Simulation summary

Formula	Space group	Case	Method	Result
ordered Ta₀.₅Nb₀.₅S₄	P422	+2.4% [100]/[001] shear strain	PBEsol	computed VBM–CBM gap 0.00 eV
ordered PbS₀.₂₅Se₀.₇₅	Pmmm	-	r2SCAN+rVV10	average volume per atom 28.3 A^3/atom